First-principles data

The reaction Si-Si + CH3OH → Si-OCH3 + H-Si of one molecule with one Si-Si bond in Si40C44H60 model of a-SiC:H at 42 at% H (averaged over 3 representative bonds) was studied in r²SCAN on r²SCAN+rVV10 geometries (remark: barely checked against measurements; the glass is a bond-switching model; probably about 0.2 eV too low, to judge by coupled cluster on molecules; many such bonds gave no path), where its transition-state energy (relative to the free gas and the empty glass) equals 3.15 eV and its activation barrier (from the molecule's lowest state beside the bond) equals 1.64 eV.

Within rev-vdW-DF2 on r²SCAN+rVV10 geometries, the reaction Si-O + HCl → Si-Cl + H-O of one molecule with one Si-O bond in vitreous Si4O5N2 (at a typical Si–O–Si linkage of 167°, breaking bond 1.61 Å, target Si bonded to 2 O and 2 N, leaving O to 2 Si) (remark: barely checked against measurements; a learned potential made the glass; probably about 0.2 eV too low, to judge by coupled cluster on molecules; the highest of 2 saddles; a higher saddle may lie on the way) is found to have a transition-state energy (relative to the free gas and the empty glass) of 1.47 eV and an activation barrier (from the molecule's lowest state beside the bond) of 0.90 eV.

The reaction Si-O + H2S → Si-SH + H-O of one molecule with one Si-O bond in borophosphosilicate glass with three B and two P to 14 Si (modelled as Si28B6P4O75) (at one 1.61 Å bond picked as typical, with the attacked Si bonded to 4 O, and the leaving O to 2 Si at an angle of 150° to the bond) was studied in r²SCAN on r²SCAN+rVV10 geometries (remark: barely checked against measurements; the glass is a bond-switching model; probably about 0.2 eV too low, to judge by coupled cluster on molecules), where its transition-state energy (relative to the free gas and the empty glass) equals 2.54 eV and its activation barrier (from the molecule's lowest state beside the bond) equals 2.56 eV.

The reaction Si-O + CH3OH → Si-OCH3 + H-O of one molecule with one Si-O bond in vitreous La2Si2O7 (single site picked for low TS energy, d(Si–O) = 1.62 Å, attacked Si coordination 4 O, leaving O coordination 1 Si + 2 La, angles to the bond at that O = 85°, 125°) was studied in r²SCAN on r²SCAN+rVV10 geometries (remark: barely checked against measurements; a learned potential made the glass; other bonds change too; probably about 0.2 eV too low, to judge by coupled cluster on molecules; the search is unsure in glasses with a metal), where its transition-state energy (relative to the free gas and the empty glass) equals 0.43 eV.

The reaction Si-O + HBr → Si-Br + H-O of one molecule with one Si-O bond in amorphous silicon oxycarbide with 9% C and no H (modelled as Si42C10O64) (lowest found in a search over such bonds) was studied in PBE0-D3(BJ) on r²SCAN+rVV10 geometries (remark: barely checked against measurements; the glass is a bond-switching model; probably about 0.2 eV too low, to judge by coupled cluster on molecules), where its transition-state energy (relative to the free gas and the empty glass) equals -0.04 eV.

Within r²SCAN+rVV10, the reaction O-H* + Si2Cl6 → O-Si(SiCl3)Cl2* + HCl (first ligand exchange; SiCl3 = trichlorosilyl) on GaN(0001), with OH on three in four of the top Ga atoms and H2O on the rest (1.05 nm² cell) (remark: this method missed its lab check on barriers; the polar slab has an unscreened field) is found to have a transition-state energy (relative to the separated reactants) of 0.05 eV and an overall barrier (largest rise from any state to a later one, desorption included) of 0.82 eV.

The reaction Ge-Se + H2O → Ge-OH + H-Se of one molecule with one Ge-Se bond in amorphous GeSe (at one 2.52 Å bond picked for a low transition state, with the attacked Ge bonded to 3 Se, and the leaving Se to 2 Ge at an angle of 89° to the bond) was studied in r²SCAN+rVV10 (remark: barely checked against measurements; a learned potential made the glass; probably about 0.2 eV too low, to judge by coupled cluster on molecules; the attacked bond doesn't fully break; a higher saddle may lie on the way), where its transition-state energy (relative to the free gas and the empty glass) equals 0.47 eV and its activation barrier (from the molecule's lowest state beside the bond) equals 0.86 eV.

Within rev-vdW-DF2 on r²SCAN+rVV10 geometries, the reaction Si-O + NH3 → Si-NH2 + H-O of one molecule with one Si-O bond in amorphous Hf2Si2O5N2 (at one 1.6 Å bond picked as typical, with the attacked Si bonded to 2 O and 2 N, and the leaving O to 1 Si and 2 Hf at angles of 94° and 154° to the bond) (remark: barely checked against measurements; a learned potential made the glass; other bonds change too; probably about 0.2 eV too low, to judge by coupled cluster on molecules; the search is unsure in glasses with a metal; the highest of 3 saddles; a higher saddle may lie on the way) is found to have a transition-state energy (relative to the free gas and the empty glass) of 2.43 eV.

Within r²SCAN+rVV10, the reaction Zr-O + NH3 → Zr-NH2 + H-O of one molecule with one Zr-O bond in vitreous ZrSiO4 (attack at the Zr of one ZrO7 unit, on a typical 2.19 Å bond whose leaving O is linked to 1 Si and 2 Zr at 102° and 105° to it) (remark: barely checked against measurements; a learned potential made the glass; other bonds change too; probably about 0.2 eV too low, to judge by coupled cluster on molecules; the search is unsure in glasses with a metal; leaves out any barrier to the bond's final parting; includes a lasting rearrangement of the glass) is found to have a transition-state energy (relative to the free gas and the empty glass) of 1.82 eV.

The reaction Si-O + H2S → Si-SH + H-O of one molecule with one Si-O bond in vitreous HfSiO4 (averaged over 2 representative bonds) was studied in r²SCAN+rVV10 (remark: barely checked against measurements; a learned potential made the glass; probably about 0.2 eV too low, to judge by coupled cluster on molecules; the search is unsure in glasses with a metal; the molecule may have easier ways to react; at some sites a higher saddle may lie on the way), where its transition-state energy (relative to the free gas and the empty glass) equals 2.25 eV and its activation barrier (from the molecule's lowest state beside the bond) equals 2.24 eV.

Within r²SCAN+rVV10, the reaction Si-CH3 + HBr → Si-Br + CH4 of one molecule with one Si-CH3 bond in organosilicate glass (SiCOH) with one methyl group to three Si (modelled as Si30C10O55H30) (mean over 3 typical bonds) (remark: barely checked against measurements; the glass is a bond-switching model; probably about 0.2 eV too low, to judge by coupled cluster on molecules) is found to have a transition-state energy (relative to the free gas and the empty glass) of 1.70 eV and an activation barrier (from the molecule's lowest state beside the bond) of 1.80 eV.

The ligand transfer O* + SOCl2 → O-SOCl* + Cl*, which hands Cl to a top Ni atom (originally bonded to 5 O) on pristine NiO(100) surface (A = 1.38 nm² per surface cell) was studied in HSE06-D3(BJ)//r²SCAN+rVV10 (remark: not checked against measurements; a higher saddle may lie on the way; the saddle covers only a later part of the step; the saddle may be that of another motion), where its transition-state energy (relative to the separated reactants) equals -1.21 eV.